DFT results

## BaYAs [I4/mmm], +1% biaxial strain in the (110) plane
AM05 results
average DOS within approximately ±0.2 eV of the Fermi level: 0.995 states/eV per atom
strain energy E_s: 2.523 meV atom⁻¹
average in-plane normal stress (+ tensile, − compressive): 1.359 GPa

## Zn2PI [P3m1]
PBE+D3(BJ) results
lowest optical phonon frequency at Γ (imaginary shown as negative): 43.35 cm-1

## YScN2 [C2/m]
DFT (PBEsol) results
cell parameter a: 10.95 Å
unit cell dimension b: 3.305 Å
unit-cell edge length c: 5.740 Å
volumetric mass density: 5.257 g cm⁻³
average nearest-neighbor distance: 2.285 Å
β angle of the conventional unit cell: 100.1 degrees

## SbTiNbO6 [P-1], +0.5% biaxial strain in the (001) plane
DFT (PBEsol) results
remark: doubtful: the result may have an error that comes from the set-up or the analysis
electron effective mass: 1.32 m_0